DFT results

r2SCAN meta-GGA gives PbGe₃ (C2/m) (remark: doubtful: it includes the strain energy of another functional's geometry) an energy of formation of 0.2 eV per atom.
PBE+D3 predicts that MgZnPF (P6̄m2) has an elastic constant C33 of 165.7 GPa and an elastic constant C44 of 26.19 GPa.
PET-OMAD-S (machine-learned potential) predicts that Zr2STe3 (P-3m1) (remark: doubtful: it includes the strain energy of another functional's geometry) has an energy of formation of -0.9 eV per atom.
PBE+D3(BJ) predicts that ScSbSTe₂ (R3m) (remark: doubtful) has a static permittivity of 46.
PET-OMAD-S (machine-learned potential) gives wurtzite ZnS (P6₃mc) (+2.4% uniaxial strain parallel to [112̄0]) an energy relative to the unstrained cell of 3.031 meV/atom and a uniaxial stress, positive in tension of 2.096 GPa.
DFT (PBEsol) gives Li₂SrSiO₄ (P3₁21) an energy of formation of -2.8 eV per atom.
PBE+D3 predicts that Cu2AuAg (Pmm2) (-1% biaxial strain in the (001) plane) has a calculated band gap of 0.0 eV.
DFT (PBEsol) gives MnFePtNi (P4mm) a density of states within about 0.4 eV of the Fermi level of 0.915 states/eV per atom and a largest spin moment on one atom of 3.052 μB.
PET-OMAD-S (machine-learned potential) gives Ni₃In₂ (R3̄m) (+3.6% [112̄0]/[11̄00] shear strain) an energy relative to the unstrained cell of 3.309 meV/atom and a shear stress of 1.988 GPa.
DFT (PBE) gives A15 V₃Ge (Pm3̄n) (+0.75% uniaxial strain parallel to [001]) a density of states within about 0.2 eV of the Fermi level of 1.456 states/eV per atom, an energy relative to the unstrained cell of 0.142 meV/atom and a uniaxial stress, positive in tension of 0.992 GPa.
DFT (PBEsol) gives LuNbO₄ (P2₁) a mean electron mass of 1.70 electron masses.
GW (G0W0 from PBE) predicts that Ti₃SiO₈ (C2/m) (+2% (001) biaxial strain, out-of-plane dimension fixed) has a calculated band gap of 2.7 eV.
PET-MAD-S 1.6+D3(BJ) (machine-learned potential) gives Hf₂ZrSiSe₈ (Amm2) (at 1.5 GPa) a volume of 24 Å³ per atom.
DFT (PBEsol) gives ordered Cd₀.₁₂₅Mg₀.₈₇₅ (P6̄m2) a volume of 22 Å³ per atom.
PET-OMAD-S (machine-learned potential) predicts that hcp Cu (+2% (0001) biaxial strain, out-of-plane dimension fixed) (remark: without LO-TO splitting) has a top optical phonon of 242 cm⁻¹.
GFN1-xTB (tight binding) gives NbSi₄C₅ (P3m1) (remark: doubtful: the cell is unstable against strain in DFT) a shear modulus (Hill average) of 91.44 GPa, a Young's modulus (Hill average) of 234.1 GPa, an elastic constant C11 of 333.4 GPa, an elastic constant C12 of 118.9 GPa, an elastic constant C13 of 84.30 GPa and an elastic constant C33 of 353.1 GPa.